We ran HSE06 hybrid DFT on interstitial H near the interface of SiO2 on the polar faces of 4H-SiC (1.1 Å into the amorphous SiO2 from interface 2, the C face, (000-1), of 4H-SiC against SiO2, bonded to 1 O at charge +1, bonded to 1 O at charge -1) (remark: one site in one model; its depth differs with its charge) and found that its net spin magnetic moment in charge state +1 is 0.00 μ_B, its length of the shortest bond formed by the H atom, with O, charge state +1 is 0.958 Å and its IAO charge of the H atom, charge state +1 is 0.39 e.

We ran HSE06 hybrid DFT on an O vacancy with added H near the interface of amorphous SiO2 on amorphous InGaZnO4 (6.3 Å into the amorphous InGaZnO4 from interface 2) (remark: one site in one model; the passivant doesn't stay bonded at the defect) and found that its net spin magnetic moment in charge state +3 is 0.00 μ_B, its length of the shortest bond formed by the H atom, with O, charge state +3 is 0.963 Å and its IAO charge of the H atom, charge state +3 is 0.38 e.

We ran HSE06 hybrid DFT on oxygen vacancy near the interface of silicon (111) with SiO2 (interface 2, depth 1.0 Å into a-SiO2, 2 silicon neighbors) (remark: one site in one model) and found that its net spin magnetic moment in charge state +2 is 0.00 μ_B and its minimum Si–Si distance across the vacancy (q = +2) is 4.96 Å.